SrCa3Te2S2 (space group Cmmm), -1.5% biaxial strain in the (001) plane | r2SCAN | a 8.536 angstrom | b lattice parameter 12.25 angstrom | c-axis lattice parameter 4.374 angstrom | crystal density 3.829 g/cm^3 | ⟨dNN⟩ 3.029 angstrom | minimum first-shell distance around Sr 3.099 angstrom
Si3C (space group R-3m) | PBEsol | a 3.360 angstrom | c-axis lattice parameter 35.46 angstrom | crystal density 2.767 g/cm^3 | ⟨dNN⟩ 2.018 angstrom
antifluorite lithium polonide | r2SCAN | a 6.708 angstrom | crystal density 4.904 g/cm^3 | ⟨dNN⟩ 2.905 angstrom | mean nearest-neighbour (NN) distance of polonium for a coordination number of 8 2.905 angstrom
AlBiS2 (space group P2/c, monoclinic) | PBEsol | a 8.408 angstrom | b lattice parameter 3.504 angstrom | c-axis lattice parameter 6.035 angstrom | crystal density 5.780 g/cm^3 | ⟨dNN⟩ 2.493 angstrom | lattice angle β of the conventional cell 104.1 degrees